Calculated properties

At the r2SCAN level, BaAg(SeO3)2 (No. 15) (remark: has imaginary modes) shows a softest phonon mode frequency (negative if unstable) of -66 cm-1.